DFT (PBEsol) gives the point defect Er_Ti in monoclinic Ba2O4Ti (1 of 4 replaced) an energy of substitution of 3.31 eV. HSE06 hybrid DFT predicts that CsRbSb2Sr2 (space group P4mm) has a calculated band gap of 1.71 eV. DFT (PBEsol) predicts that the point defect Br_Cl in Cl6CrNa3 (space group P-31c) (1 of 24 replaced) has a net spin magnetization integrated over the cell of 12 Bohr magnetons and a largest on-site spin moment of 2.752 Bohr magnetons. DFT (PBEsol) gives As5B2Ga4Sb (space group P3m1) an isotropic shear modulus μ (Hill approximation) of 45.96 GPa, a modulus of elasticity (Hill average) of 115.2 GPa, an elastic stiffness constant C11 of 138.5 GPa, an elastic stiffness constant C12 of 44.46 GPa and an elastic stiffness constant C13 of 39.47 GPa. OFR2 gives AlAs2In5Sb4 (space group Pmm2) a near-Fermi-level density of states (DOS, window half-width ≈ 0.4 eV) of 0.424 states/eV per atom. r2SCAN meta-GGA predicts that the point defect Co_Sn^0 in CoPt6Sn (space group P4/mmm) (supercell of 32 atoms) (remark: doubtful) has a net spin magnetization integrated over the cell of 3.439 Bohr magnetons. HSE06 hybrid DFT predicts that a neutral W vacancy (12-fold site) in NbW3 (space group P42/mmc) (32-atom cell, Nb-rich) (remark: doubtful: it includes the strain energy of another functional's geometry) has a defect formation enthalpy ΔHf of 4.00 eV. r2SCAN meta-GGA predicts that CaSn2Te3 (space group Immm) has a hole conductivity effective mass (directional harmonic mean) of 0.126 mₑ.